DFT results

orthorhombic iron distannide (Fmmm), [001] axis strained uniaxially by +1%
functional: CHGNet 0.3.0 (machine-learned potential)
energy relative to the unstrained cell: 0.383 meV/atom
uniaxial stress, positive in tension: 0.608 GPa